Computed values

Formula & Symmetry & Method & Result \\
\hline
BaCa(SO$_{4}$)$_{2}$ & #164 & r2SCAN & mean Bader basin volume (Ba) 24.3 Å³; mean Bader basin volume (Ca) 12.3 Å³; mean Bader basin volume (S) 3.5 Å³; mean Bader basin volume (O) 17.1 Å³ \\
CuInGa$_{3}$ & #11 & r2SCAN & mean Bader basin volume (Cu) 14.6 Å³; mean Bader basin volume (In) 22.0 Å³; mean Bader basin volume (Ga) 17.4 Å³ \\
RhPt2Zn4 & I4/mmm & r2SCAN & mean Bader basin volume (Rh) 17.4 Å³; mean Bader basin volume (Pt) 20.3 Å³; mean Bader basin volume (Zn) 12.2 Å³ \\
Ta$_{4}$VS$_{8}$ & #194 & r2SCAN & mean Bader basin volume (Ta) 13.1 Å³; mean Bader basin volume (V) 10.1 Å³; mean Bader basin volume (S) 21.6 Å³ \\